Compound; Symmetry; Functional; Average Hf-site bond length (10 nearest neighbors) [Å]
Pb2MnHfSi2; C2/m, No. 12; GGA-PBEsol; 2.893
HfVMoSi6; P2; GGA-PBE; 2.706